Calculated properties

According to DFT-PBEsol, Mo3PtSeS3Te4 (R3m) has a mean density of states in a window of roughly ±0.4 eV centred on E_F of 0.361 states/eV per atom and an energy of mixing ΔE_mix (reference states: Mo3PtS4Te4 and Mo3PtSe4Te4, both in space group R3m) of 10.02 meV per atom.
According to DFT-PBEsol, the Sb_Ge defect in Mg2Ir5B2Ge (No. 127) (substitution level 1/4) has a mean density of states in a window of roughly ±0.4 eV centred on E_F of 0.189 states/eV per atom.
At the rMS-RPBEl level, VSe2 (C2/m) shows a mean density of states in a window of roughly ±0.4 eV centred on E_F of 0.573 states/eV per atom.
According to DFT-HSE06, Y2Pd2Al (No. 127) has a mean density of states in a window of roughly ±0.4 eV centred on E_F of 0.492 states/eV per atom.